Calculated properties

compound & symmetry & system & method & solution energy of Ge on the Ti site [eV] & enthalpy of solution of Ge substituting for Ti at the solubility limit [eV] & volume change per Ge atom substituting for Ti [Å³] \\
\hline
cubic Ti4CN3 & Pm-3m & dilute Ge impurity & r2SCAN & 3.69 & 3.69 & 1.4 \\